Calculated properties

* WSe2, doped with 10^20.6 cm⁻³ Nb, grown at 1100 °C with anion share 0.6 and 10^0 bar of hydrogen: VASP (PBEsol with hybrid band edges) log10 of the free hole concentration p in cm⁻³ 20.57, acceptor binding energy 0.139 eV, log10 of the solubility limit in cm⁻³ 20.93, chemical-potential supersaturation -0.187 eV
* 4H-SiC, doped with 10^17.8 cm⁻³ Al, grown at 1550 °C with anion share 1 and 10^−1 bar of hydrogen: our DFT code (r2SCAN) (remark: hydrogen from H2 or its compound with the anion, whichever gives it the lower chemical potential) log10 of the free hole concentration p in cm⁻³ 17.31, log10 of the solubility limit in cm⁻³ 20.00, chemical-potential supersaturation -1.41 eV